First-principles data

- an isolated pair of neutral K and Ru atoms, lowest electronic state found, spin-unrestricted: scalar-relativistic Hartree-Fock (remark: unlike r2SCAN's) number of unpaired electrons (nα − nβ) at r = 2 Å 3
- Sc-substituted GaN in the layered hexagonal phase, kept flat, with Sc at 25% cation-site occupancy, lattice-matched in plane to wurtzite (0001), biaxially strained by 0%, one SQS supercell (Ga36Sc12N48): r2SCAN meta-GGA (remark: the same calculation in HSE06 missed its lab check) calculated VBM–CBM gap (counting any defect levels) 2.4 eV